Within r2SCAN, tetragonal CaYPt2Sb2 (P-4m2) is found to have a bulk modulus B of 91 GPa.
BaLu2Hf4S12 (P1) (no spin) was studied in r2SCAN+rVV10, where its mean atomic volume equals 25.3 Å³/atom.
The (0001) surface of VSiO3 (R-3) was studied in r2SCAN+U, where its ionization potential (IP) equals 3.15 eV.
BiScO3 (C2/c) was studied in G0W0 from r2SCAN, where its quasi-particle gap from single-shot GW equals 4.18 eV.
tetragonal CoTiTaO6 (P42nm) was studied in r2SCAN+U, where its net magnetization equals 0.00 μ_B/atom.
trigonal PtBi2 (P31m) was studied in r2SCAN+D4, where its theoretical density equals 12.97 g/cm3 and its total density of states (TDOS) at E_F equals 0.311 per eV per atom. As measured, PtBi2 (pyrite, Pa-3) has a density of 13.526 g/cm³ (298 K).
Within r2SCAN+rVV10, monoclinic ordered Mg0.5Hg0.5In2Se4 (Pm) is found to have a mean atomic volume of 27.5 Å³/atom.
Within r2SCAN, orthorhombic Ca3Ir3In (Cmcm) is found to have a mean atomic volume of 22.5 Å³/atom.
Within r2SCAN, rhombohedral PbLa2O4(01-18) surface (R-3m) is found to have a specific surface energy of 0.45 J/m2.
tetragonal FePt (P4/nmm) was studied in r2SCAN, where its maximum on-site magnetic moment equals 3.18 Bohr magnetons, its saturation magnetization equals 1.45 T, its modulus of the electron spin polarization P(E_F) equals 61 % and its energy of the lowest non-ferromagnetic order relative to the ferromagnetic state equals 8 meV per magnetic atom. In experiments on FePt (CuAuI type, P4/mmm), the ordered moment is 2.8 μB (for Fe, 300 K, atomically ordered). In experiments on FePt (P4/mmm), the saturation magnetisation is 1.43 T (298 K).
Within r2SCAN, tetragonal ordered KTa0.5Nb0.5O3 (P4mm) is found to have a net magnetization of 0.00 μ_B/atom.
trigonal Ru3Pt(0001) surface (P-3m1) (sites: 1) was studied in RPA, on RPBE's structures, where its E_ads(H) from the RPA equals -0.22 eV.
monoclinic ScZr3C3Br2 (P2/m) was studied in r2SCAN, where its bulk modulus B equals 57 GPa.
monoclinic Cs12(HF)(SH)6(SeH)4Te (Pm) was studied in HSE06, where its computed lowest direct bandgap equals 3.38 eV and its computed band gap with SOC equals 3.24 eV.
Within HSE06+D3, GeS (P63mc) is found to have a computed E_gap of 1.89 eV. In the lab, GeS (phase not stated) shows a band gap of 1.65 eV (direct).
BaTh2N3F (Pnma) was studied in HSE06, where its computed lowest direct bandgap equals 2.82 eV and its computed band gap with SOC equals 2.41 eV.
Within RPBE, monoclinic Ti10N13(001) surface (C2/m) (slab: large) is found to have a RPBE-calculated chlorine adsorption energy ΔE_Cl* of -0.32 eV.
The (100) surface of KBaHfWO6 (F-43m) was studied in r2SCAN, where its specific surface energy equals 1.17 J/m2.
Within r2SCAN+rVV10, rhombohedral Pt14Te13 (R3) is found to have a theoretical density of 11.50 g/cm3, an atomization energy per atom of 4.67 eV/atom and a total density of states (TDOS) at E_F of 0.47 per eV per atom.
Within r2SCAN, tetragonal ordered Mg0.6Hg0.4BeF4 (I41/a) is found to have a shear modulus of elasticity of 28 GPa and a modulus of elasticity of 76 GPa.
half-Heusler MnIrSb (F-43m) was studied in r2SCAN, where its theoretical density equals 10.72 g/cm3, its energy above the lowest-energy combination of other phases equals 32 meV per atom, its atomization energy per atom equals 4.69 eV/atom and its total density of states (TDOS) at E_F equals 0.52 per eV per atom.
Within G0W0 with the Bethe-Salpeter equation (from r2SCAN), layered perovskite Sr2TiO4 is found to have a lowest G₀W₀-BSE excitation energy at Q = 0 of 3.87 eV and a computed excitonic binding energy entering the optical bandgap of 0.43 eV.
rhombohedral Ti2B2C (R-3m) was studied in r2SCAN, where its mean atomic volume equals 9.2 Å³/atom.
Within r2SCANh, tetragonal ordered CdSn0.5Si0.5As2 (I-4) is found to have a computed lowest direct bandgap of 1.00 eV, a computed band gap with SOC of 0.93 eV, a theoretical density of 5.38 g/cm3 and an energy above the lowest-energy combination of other phases of 3 meV per atom.